Calculated properties

VGaO3 (R-3) / r²SCAN+U / E_form -2.3 eV/atom
WCu2O6 (P1) / r2SCAN meta-GGA / E_form -1.3 eV/atom
TaVO4F2 (P1) / r2SCAN meta-GGA / E_form -3.0 eV/atom
InSi3N5 (P2_12_12_1) / r2SCAN meta-GGA / E_form -1.0 eV/atom